r2SCAN gives HfTaMo6 (Amm2) a plasma frequency of 6.71 eV, a rms Fermi velocity of 7.34 ×10⁵ m/s, a resistivity times mean free path of 8.52 ×10⁻¹⁶ Ω m², a lowest plasma frequency of 6.33 eV, a highest plasma frequency of 7.18 eV and a resistivity times mean free path along best axis of 7.64 ×10⁻¹⁶ Ω m².
r2SCAN gives AgAu4 (Immm) a plasma frequency of 8.22 eV, a rms Fermi velocity of 13.0 ×10⁵ m/s, a resistivity times mean free path of 9.75 ×10⁻¹⁶ Ω m², a lowest plasma frequency of 7.99 eV, a highest plasma frequency of 8.51 eV and a resistivity times mean free path along best axis of 8.85 ×10⁻¹⁶ Ω m².
r2SCAN gives Ba2NiPt4Ge3 (P-4m2) a plasma frequency of 3.31 eV, a rms Fermi velocity of 4.09 ×10⁵ m/s, a resistivity times mean free path of 19.6 ×10⁻¹⁶ Ω m², a lowest plasma frequency of 1.55 eV, a highest plasma frequency of 3.91 eV and a resistivity times mean free path along best axis of 14.4 ×10⁻¹⁶ Ω m².
r²SCAN+rVV10 predicts that AuNb2S6 (C2/m, no. 12) has a plasma frequency of 2.12 eV, a rms Fermi velocity of 3.92 ×10⁵ m/s, a resistivity times mean free path of 48.1 ×10⁻¹⁶ Ω m², a lowest plasma frequency of 0.55 eV, a highest plasma frequency of 3.44 eV and a resistivity times mean free path along best axis of 18.9 ×10⁻¹⁶ Ω m².
r²SCAN+rVV10 predicts that CaAc2TlN (P4/mmm) has a plasma frequency of 1.47 eV, a rms Fermi velocity of 3.75 ×10⁵ m/s, a resistivity times mean free path of 91.6 ×10⁻¹⁶ Ω m², a lowest plasma frequency of 1.41 eV, a highest plasma frequency of 1.50 eV and a resistivity times mean free path along best axis of 87.5 ×10⁻¹⁶ Ω m².
r2SCAN gives Sr2CuAu6Al (C2/m, no. 12) a plasma frequency of 4.13 eV, a rms Fermi velocity of 6.57 ×10⁵ m/s, a resistivity times mean free path of 20.0 ×10⁻¹⁶ Ω m², a lowest plasma frequency of 3.42 eV, a highest plasma frequency of 4.49 eV and a resistivity times mean free path along best axis of 17.4 ×10⁻¹⁶ Ω m².
r2SCAN predicts that MoCu5 (P4/mmm, no. 123) has a plasma frequency of 6.42 eV, a rms Fermi velocity of 6.52 ×10⁵ m/s, a resistivity times mean free path of 8.74 ×10⁻¹⁶ Ω m², a lowest plasma frequency of 5.19 eV, a highest plasma frequency of 6.95 eV and a resistivity times mean free path along best axis of 7.53 ×10⁻¹⁶ Ω m².
r2SCAN gives Ni6Pt5Ge (Immm, no. 71) a plasma frequency of 4.31 eV, a rms Fermi velocity of 2.89 ×10⁵ m/s, a resistivity times mean free path of 10.9 ×10⁻¹⁶ Ω m², a lowest plasma frequency of 4.31 eV, a highest plasma frequency of 4.32 eV and a resistivity times mean free path along best axis of 9.53 ×10⁻¹⁶ Ω m².
r2SCAN predicts that Fe2RhPt (Pmmm) has a plasma frequency of 4.26 eV, a rms Fermi velocity of 4.16 ×10⁵ m/s, a resistivity times mean free path of 12.1 ×10⁻¹⁶ Ω m², a lowest plasma frequency of 3.17 eV, a highest plasma frequency of 5.82 eV and a resistivity times mean free path along best axis of 6.71 ×10⁻¹⁶ Ω m².
r2SCAN predicts that ThAl (Cmcm, no. 63) has a plasma frequency of 3.08 eV, a rms Fermi velocity of 4.05 ×10⁵ m/s, a resistivity times mean free path of 21.9 ×10⁻¹⁶ Ω m², a lowest plasma frequency of 2.15 eV, a highest plasma frequency of 4.13 eV and a resistivity times mean free path along best axis of 12.3 ×10⁻¹⁶ Ω m².
r2SCAN predicts that TiCrB4 (Immm, no. 71) has a plasma frequency of 3.97 eV, a rms Fermi velocity of 5.19 ×10⁵ m/s, a resistivity times mean free path of 17.5 ×10⁻¹⁶ Ω m², a lowest plasma frequency of 3.71 eV, a highest plasma frequency of 4.17 eV and a resistivity times mean free path along best axis of 15.5 ×10⁻¹⁶ Ω m².
r2SCAN predicts that TiVCrFe (P4mm, no. 99) has a plasma frequency of 4.71 eV, a rms Fermi velocity of 4.12 ×10⁵ m/s, a resistivity times mean free path of 9.87 ×10⁻¹⁶ Ω m², a lowest plasma frequency of 4.48 eV, a highest plasma frequency of 4.82 eV and a resistivity times mean free path along best axis of 9.38 ×10⁻¹⁶ Ω m².
r2SCAN gives Tb3Cu4Ge4 (Immm, no. 71) a plasma frequency of 3.18 eV, a rms Fermi velocity of 6.06 ×10⁵ m/s, a resistivity times mean free path of 31.1 ×10⁻¹⁶ Ω m², a lowest plasma frequency of 2.53 eV, a highest plasma frequency of 3.88 eV and a resistivity times mean free path along best axis of 22.4 ×10⁻¹⁶ Ω m².
r2SCAN predicts that Y6ZnGa2 (Immm) has a plasma frequency of 1.42 eV, a rms Fermi velocity of 1.90 ×10⁵ m/s, a resistivity times mean free path of 49.2 ×10⁻¹⁶ Ω m², a lowest plasma frequency of 1.29 eV, a highest plasma frequency of 1.65 eV and a resistivity times mean free path along best axis of 37.2 ×10⁻¹⁶ Ω m².
r2SCAN gives SrTiPt2Al (I-4m2, no. 119) a plasma frequency of 2.99 eV, a rms Fermi velocity of 2.62 ×10⁵ m/s, a resistivity times mean free path of 15.8 ×10⁻¹⁶ Ω m², a lowest plasma frequency of 2.08 eV, a highest plasma frequency of 3.36 eV and a resistivity times mean free path along best axis of 12.6 ×10⁻¹⁶ Ω m².
r2SCAN predicts that Sr2Zn4AlGe3 (P-4m2, no. 115) has a plasma frequency of 4.15 eV, a rms Fermi velocity of 8.10 ×10⁵ m/s, a resistivity times mean free path of 26.7 ×10⁻¹⁶ Ω m², a lowest plasma frequency of 1.29 eV, a highest plasma frequency of 5.00 eV and a resistivity times mean free path along best axis of 18.8 ×10⁻¹⁶ Ω m².
r2SCAN gives Y2HfAg (P4/mmm) a plasma frequency of 3.60 eV, a rms Fermi velocity of 3.63 ×10⁵ m/s, a resistivity times mean free path of 14.7 ×10⁻¹⁶ Ω m², a lowest plasma frequency of 3.17 eV, a highest plasma frequency of 3.79 eV and a resistivity times mean free path along best axis of 12.9 ×10⁻¹⁶ Ω m².
r2SCAN predicts that Y3AgGa3Ge2 (P-62m, no. 189) has a plasma frequency of 3.51 eV, a rms Fermi velocity of 5.11 ×10⁵ m/s, a resistivity times mean free path of 21.7 ×10⁻¹⁶ Ω m², a lowest plasma frequency of 3.31 eV, a highest plasma frequency of 3.60 eV and a resistivity times mean free path along best axis of 20.4 ×10⁻¹⁶ Ω m².
r2SCAN gives Ni5Zn2Sb (I4/mmm, no. 139) a plasma frequency of 4.57 eV, a rms Fermi velocity of 4.31 ×10⁵ m/s, a resistivity times mean free path of 10.8 ×10⁻¹⁶ Ω m², a lowest plasma frequency of 4.30 eV, a highest plasma frequency of 5.07 eV and a resistivity times mean free path along best axis of 9.17 ×10⁻¹⁶ Ω m².
r2SCAN gives Lu3Mn3Ga2Si (P-62m, no. 189) a plasma frequency of 1.96 eV, a rms Fermi velocity of 2.58 ×10⁵ m/s, a resistivity times mean free path of 35.6 ×10⁻¹⁶ Ω m², a lowest plasma frequency of 0.94 eV, a highest plasma frequency of 3.12 eV and a resistivity times mean free path along best axis of 14.4 ×10⁻¹⁶ Ω m².
r2SCAN predicts that V8Mo3 (C2/m) has a plasma frequency of 5.05 eV, a rms Fermi velocity of 3.40 ×10⁵ m/s, a resistivity times mean free path of 7.31 ×10⁻¹⁶ Ω m², a lowest plasma frequency of 4.82 eV, a highest plasma frequency of 5.32 eV and a resistivity times mean free path along best axis of 6.76 ×10⁻¹⁶ Ω m².
r2SCAN predicts that Ho5NiPb3 (P6_3/mcm, no. 193) has a plasma frequency of 2.26 eV, a rms Fermi velocity of 2.49 ×10⁵ m/s, a resistivity times mean free path of 27.0 ×10⁻¹⁶ Ω m², a lowest plasma frequency of 1.75 eV, a highest plasma frequency of 3.03 eV and a resistivity times mean free path along best axis of 17.2 ×10⁻¹⁶ Ω m².
r2SCAN gives Mn7GaN2 (P4/mmm, no. 123) a plasma frequency of 2.71 eV, a rms Fermi velocity of 2.79 ×10⁵ m/s, a resistivity times mean free path of 21.3 ×10⁻¹⁶ Ω m², a lowest plasma frequency of 2.05 eV, a highest plasma frequency of 2.99 eV and a resistivity times mean free path along best axis of 17.4 ×10⁻¹⁶ Ω m².
r2SCAN predicts that Sr2Pt4SnGe3 (P-4m2, no. 115) has a plasma frequency of 4.71 eV, a rms Fermi velocity of 6.44 ×10⁵ m/s, a resistivity times mean free path of 14.6 ×10⁻¹⁶ Ω m², a lowest plasma frequency of 2.77 eV, a highest plasma frequency of 5.43 eV and a resistivity times mean free path along best axis of 10.8 ×10⁻¹⁶ Ω m².
r²SCAN+rVV10 gives RhAuBi3 (P2_1/c, no. 14) a plasma frequency of 3.22 eV, a rms Fermi velocity of 4.48 ×10⁵ m/s, a resistivity times mean free path of 23.1 ×10⁻¹⁶ Ω m², a lowest plasma frequency of 2.67 eV, a highest plasma frequency of 3.56 eV and a resistivity times mean free path along best axis of 19.3 ×10⁻¹⁶ Ω m².
r2SCAN gives CuAmSe2 (P3m1) a plasma frequency of 2.56 eV, a rms Fermi velocity of 2.90 ×10⁵ m/s, a resistivity times mean free path of 23.0 ×10⁻¹⁶ Ω m², a lowest plasma frequency of 1.92 eV, a highest plasma frequency of 2.83 eV and a resistivity times mean free path along best axis of 19.7 ×10⁻¹⁶ Ω m².
r2SCAN predicts that Sc6P2S3 (C2/m, no. 12) has a plasma frequency of 3.10 eV, a rms Fermi velocity of 3.94 ×10⁵ m/s, a resistivity times mean free path of 21.2 ×10⁻¹⁶ Ω m², a lowest plasma frequency of 2.80 eV, a highest plasma frequency of 3.37 eV and a resistivity times mean free path along best axis of 18.1 ×10⁻¹⁶ Ω m².
r2SCAN predicts that SrPtAuIn (R3m) has a plasma frequency of 5.70 eV, a rms Fermi velocity of 8.41 ×10⁵ m/s, a resistivity times mean free path of 14.0 ×10⁻¹⁶ Ω m², a lowest plasma frequency of 3.30 eV, a highest plasma frequency of 6.58 eV and a resistivity times mean free path along best axis of 11.0 ×10⁻¹⁶ Ω m².
r2SCAN gives SrMgIn2 (P4/mmm) a plasma frequency of 5.98 eV, a rms Fermi velocity of 11.0 ×10⁵ m/s, a resistivity times mean free path of 16.0 ×10⁻¹⁶ Ω m², a lowest plasma frequency of 4.01 eV, a highest plasma frequency of 6.76 eV and a resistivity times mean free path along best axis of 13.1 ×10⁻¹⁶ Ω m².
r2SCAN predicts that TiMnFe (Imma) has a plasma frequency of 3.76 eV, a rms Fermi velocity of 3.34 ×10⁵ m/s, a resistivity times mean free path of 12.9 ×10⁻¹⁶ Ω m², a lowest plasma frequency of 3.65 eV, a highest plasma frequency of 3.89 eV and a resistivity times mean free path along best axis of 11.9 ×10⁻¹⁶ Ω m².
r²SCAN+rVV10 gives RhGeS3 (P2_1/m, no. 11) a plasma frequency of 1.94 eV, a rms Fermi velocity of 2.73 ×10⁵ m/s, a resistivity times mean free path of 39.5 ×10⁻¹⁶ Ω m², a lowest plasma frequency of 1.48 eV, a highest plasma frequency of 2.41 eV and a resistivity times mean free path along best axis of 27.5 ×10⁻¹⁶ Ω m².
r2SCAN predicts that ScMg2ZrCu2Au2 (P-4m2, no. 115) has a plasma frequency of 4.71 eV, a rms Fermi velocity of 4.93 ×10⁵ m/s, a resistivity times mean free path of 11.8 ×10⁻¹⁶ Ω m², a lowest plasma frequency of 4.67 eV, a highest plasma frequency of 4.80 eV and a resistivity times mean free path along best axis of 11.6 ×10⁻¹⁶ Ω m².